Calculated properties

| compound | symmetry | case | method | energy of formation [eV per atom] | experimental value |
|---|---|---|---|---|---|
| monoclinic Ta2Zr4C5 | C2/m | - | r2SCAN | -0.9 | - |
| SbBr3 | Pnma | - | HSE06+D3 | -0.6 | SbBr3 (phase not stated): formation enthalpy = -59.9 kcal/mol (298 K) |
| half-Heusler BiCoZr | - | - | r²SCAN+rVV10 | -0.4 | - |
| orthorhombic Bi2MgCa2 | Cmc21 | - | HSEsol | -0.9 | - |
| rhombohedral DySiO | R-3m | - | vdW-DF3-opt2 | -2.3 | - |
| monoclinic Pb2Mg2As3P | C2 | - | r²SCAN+rVV10 | -0.2 | - |
| triclinic Rb2MgMoO10P2 | P1 | - | r2SCAN | -2.5 | - |
| rhombohedral VTi15S32 | R-3m | - | r²SCANh | -1.5 | - |
| tetragonal Hg2Ag2BaO4 | P4/nbm | - | r2SCAN | -0.9 | - |
| monoclinic In3AsSe6 | Pm | - | r2SCAN | -0.5 | - |
| tetragonal Ag2Lu | I4/mmm | - | r2SCAN | -0.3 | - |
| orthorhombic Sn16O31Se | Fmm2 | - | r²SCANh | -1.7 | - |
| Cu4InSn | F-43m | no spin | r2SCAN | 0.0 | - |
| Y5Zn2Bi | I4/mcm | - | r²SCAN+rVV10 | -0.5 | - |
| cubic InTm3N | Pm-3m | - | r2SCAN | -1.2 | - |
| HfN | P63/mmc | - | revTPSS | -1.9 | HfN (Fm-3m): formation enthalpy = -373.6 kJ/mol (298.15 K) |